Computed values

VAlO3 (space group P21/m), (010) surface, 12.2 Å film; r2SCAN (remark: not the ground state); magnetic moment: 0.40 μB per atom
cubic americium phosphide (AmP) (space group Fm3̄m), (001) facet, 11.2 Å thick; LDA; magnetic moment: 3.00 μB per atom
rhombohedral Mn₂ZnC (space group R3̄m); HISS; magnetic moment: 1.41 μB per atom
monoclinic Mn₂CoPd₈ (space group C2/m); MVS; magnetic moment: 1.14 μB per atom
MgMnGe, (100) film, around 8 angstroms thick, outermost magnesium swapped out for zinc; LDA; magnetic moment: 0.87 μB per atom
tetragonal MnPt₇Si₂ (100) (space group I4/mmm), 5.9 Å thick; HSE06 (remark: not the ground state); magnetic moment: 0.50 μB per atom
tetragonal YFe₂Ge₂ (100) (space group I4/mmm), 3.9 Å thick; HISS; magnetic moment: 1.00 μB per atom
tetragonal Mn₂Fe₅Al (space group I4/mmm); PBEsol+SOC; magnetic moment: 1.20 μB per atom
monoclinic Fe₃Co₈NiPd (space group Cm); SCAN+rVV10; magnetic moment: 1.82 μB per atom
LiNd2O3H (space group Immm); r2SCAN; magnetic moment: 0.86 μB per atom
rhombohedral UPt (112̄0) (space group R3̄m), 8.5 Å thick; HSE06; magnetic moment: 1.20 μB per atom
monoclinic VTaO₄ (010) (space group P2₁/c), 7.0 Å thick; GAM; magnetic moment: 0.33 μB per atom
FeBiO4 (space group I41md); PBEsol; magnetic moment: 0.51 μB per atom
triclinic vanadium dioxide (VO₂) (space group P1̄), (010) facet, 5.0 Å thick; HSE06; magnetic moment: 0.33 μB per atom
tetragonal UCuPO (space group P4/nmm); LDA+U; magnetic moment: 0.50 μB per atom
rhombohedral manganese thiogallate (MnGa₂S₄) (space group R3m); r2SCAN; magnetic moment: 0.65 μB per atom
Ca2MnI6 (space group P-31m), sheet, 2 layers; rVV10; magnetic moment: 0.56 μB per atom
rhombohedral MnPdTe₂ (space group R3m), sheet, 2-layer; rVV10; magnetic moment: 0.89 μB per atom
Fe2CoAl (space group F-43m), (110) surface, 9.9 Å film; optB88-vdW; magnetic moment: 1.33 μB per atom
monoclinic CeY₃S₆ (010) (space group P2₁/m), 7.8 Å thick; PBEsol; magnetic moment: 0.10 μB per atom
Sc₂Co₃Al, (10-10) film, thickness ≈ 9 Å, indices referred to the ordered cell; HSE06; magnetic moment: 0.65 μB per atom
HfTiV2O8, (100) film, about 10 Å thick (on the ordered crystal's own axes), with Se for the outermost O; r2SCAN; magnetic moment: 0.22 μB per atom
monoclinic TbH₂O₂Cl (space group P2₁/m); HLE17 (remark: not the ground state); magnetic moment: 1.00 μB per atom
K4NiO4 (space group C2/m); HSE06; magnetic moment: 0.22 μB per atom
tetragonal U₂SbN₂ (space group I4/mmm); PBEsol; magnetic moment: 0.60 μB per atom
half-Heusler HoAuPb; LDA; magnetic moment: 1.29 μB per atom
rhombohedral MgMn₂F₆ (0001) (space group R3̄), 20.3 Å thick; PBEsol; magnetic moment: 1.11 μB per atom
tetragonal Tl₂MnSiSe₄ (space group I4̄2m); r2SCAN+rVV10 (remark: not the ground state); magnetic moment: 0.62 μB per atom
monoclinic Co₃Ni₈ (100) (space group C2/m), 3.8 Å thick; HSE06; magnetic moment: 1.20 μB per atom
rhombohedral Fe₂CoNi (112̄0) (space group R3m), 6.2 Å thick; HSE06; magnetic moment: 2.25 μB per atom
tetragonal MnRh₅In₄ (101) (space group P4/mmm), 12.4 Å thick; r2SCAN; magnetic moment: 0.48 μB per atom
triclinic MgCdCoAs₂O₈ (space group P1); PBEsol+SOC; magnetic moment: 0.23 μB per atom